Calculated properties

With transition-state theory on HSE06//r2SCAN+rVV10, we obtain for a single zinc adatom on 4H-SiC(0001) bearing one H on each top Si atom (remark: the same calculation in r2SCAN+rVV10 missed its lab check on barriers; a barrier under about 0.01 eV isn't resolved; the prefactor is assumed, and may be tenfold off; only a scale, as the barrier is under 3 kT) a rate constant k_hop(25 °C) per path, easiest direction of 5.5e+12 s⁻¹, a rate constant k_hop(100 °C) per path, easiest direction of 7.1e+12 s⁻¹, a rate constant k_hop(250 °C) per path, easiest direction of 1e+13 s⁻¹ and a rate constant k_hop(400 °C) per path, easiest direction of 1.3e+13 s⁻¹. Calculations on a single Ag adatom on Au(111) with transition-state theory on r2SCAN+rVV10 (remark: this method missed its lab check on barriers) yield a rate constant k_hop(25 °C) per path, easiest direction of 5.3e+10 s⁻¹. Calculations on an individual Al atom on an uncovered ZrN(100) substrate with transition-state theory on r2SCAN+rVV10 (remark: this method missed its lab check on barriers; the program warned about an electronic state) yield a rate constant k_hop(25 °C) per path, easiest direction of 1e-09 s⁻¹, a rate constant k_hop(100 °C) per path, easiest direction of 2.4e-05 s⁻¹, a rate constant k_hop(250 °C) per path, easiest direction of 2.5 s⁻¹ and a rate constant k_hop(400 °C) per path, easiest direction of 1500 s⁻¹. Calculations on a single Ir adatom on fcc Co(111) with transition-state theory on r2SCAN+rVV10 with RPBE's prefactor (remark: this method missed its lab check on barriers; only a scale, as the barrier is under 3 kT) yield a rate constant k_hop(25 °C) per path, easiest direction of 5.9e+11 s⁻¹, a rate constant k_hop(100 °C) per path, easiest direction of 7.5e+11 s⁻¹ and a rate constant k_hop(250 °C) per path, easiest direction of 9.7e+11 s⁻¹. Calculations on a lone Ag adatom on 3% biaxially compressed W(110) with transition-state theory on RPBE with r2SCAN+rVV10's prefactor (remark: not checked against measurements; only a scale, as the barrier is under 3 kT) yield a rate constant k_hop(400 °C) per path, easiest direction of 4.6e+10 s⁻¹. Calculations on a Mg adatom on Ag(111) with transition-state theory on r2SCAN+rVV10 (remark: this method missed its lab check on barriers; only a scale, as the barrier is under 3 kT) yield a rate constant k_hop(25 °C) per path, easiest direction of 4.4e+11 s⁻¹, a rate constant k_hop(100 °C) per path, easiest direction of 6e+11 s⁻¹, a rate constant k_hop(250 °C) per path, easiest direction of 8.5e+11 s⁻¹ and a rate constant k_hop(400 °C) per path, easiest direction of 1e+12 s⁻¹. With transition-state theory on RPBE with r2SCAN+rVV10's prefactor, we obtain for a single C adatom on bare CoSi2(111), ending in a Si-Co-Si trilayer (remark: the same calculation in r2SCAN+rVV10 missed its lab check on barriers) a rate constant k_hop(25 °C) per path, easiest direction of 17 s⁻¹, a rate constant k_hop(100 °C) per path, easiest direction of 3900 s⁻¹, a rate constant k_hop(250 °C) per path, easiest direction of 1.9e+06 s⁻¹ and a rate constant k_hop(400 °C) per path, easiest direction of 5.9e+07 s⁻¹. Calculations on a single Ga adatom on Si(111), with one F on each top Si atom with transition-state theory on r2SCAN+rVV10 (remark: this method missed its lab check on barriers; may depend on the cell and k-mesh; an idealized termination; only a scale, as the barrier is under 3 kT) yield a rate constant k_hop(250 °C) per path, easiest direction of 1.3e+11 s⁻¹ and a rate constant k_hop(400 °C) per path, easiest direction of 2.3e+11 s⁻¹. With transition-state theory on RPBE with r2SCAN+rVV10's prefactor, we obtain for a Ga adatom on Ru(0001) (remark: the same calculation in r2SCAN+rVV10 missed its lab check on barriers; only a scale, as the barrier is under 3 kT) a rate constant k_hop(250 °C) per path, easiest direction of 1.5e+11 s⁻¹ and a rate constant k_hop(400 °C) per path, easiest direction of 2.7e+11 s⁻¹. Calculations on atomic Au on a single SnS₂ sheet (1T polytype, isolated adatom) with transition-state theory on HSE06//r2SCAN+rVV10 with r2SCAN+rVV10's prefactor (remark: the same calculation in r2SCAN+rVV10 missed its lab check on barriers; the program warned about an electronic state; may depend on the cell and k-mesh) yield a rate constant k_hop(25 °C) per path, easiest direction of 15000 s⁻¹, a rate constant k_hop(100 °C) per path, easiest direction of 820000 s⁻¹, a rate constant k_hop(250 °C) per path, easiest direction of 7.6e+07 s⁻¹ and a rate constant k_hop(400 °C) per path, easiest direction of 9.4e+08 s⁻¹. With transition-state theory on PBEsol, we obtain for a Mg adatom on Ti(0001) (remark: the same calculation in r2SCAN+rVV10 missed its lab check on barriers; the program warned about an electronic state; only a scale, as the barrier is under 3 kT) a rate constant k_hop(25 °C) per path, easiest direction of 2.5e+11 s⁻¹, a rate constant k_hop(100 °C) per path, easiest direction of 3.1e+11 s⁻¹, a rate constant k_hop(250 °C) per path, easiest direction of 4.1e+11 s⁻¹ and a rate constant k_hop(400 °C) per path, easiest direction of 4.8e+11 s⁻¹. With transition-state theory on r2SCAN+rVV10, we obtain for atomic Ni on a single PtS₂ sheet (1T polytype, isolated adatom) (remark: this method missed its lab check on barriers) a rate constant k_hop(25 °C) per path, easiest direction of 2.1e+07 s⁻¹, a rate constant k_hop(100 °C) per path, easiest direction of 2.3e+08 s⁻¹, a rate constant k_hop(250 °C) per path, easiest direction of 3.6e+09 s⁻¹ and a rate constant k_hop(400 °C) per path, easiest direction of 1.6e+10 s⁻¹.